DFT results

We ran the Bethe-Salpeter equation (on r2SCAN's bands, from G0W0's gap) on lithium beryllium phosphate in I-4 (gap: G0W0) and found that its calculated E_opt (lowest bright exciton, QP gap from G0W0) is 9.53 eV.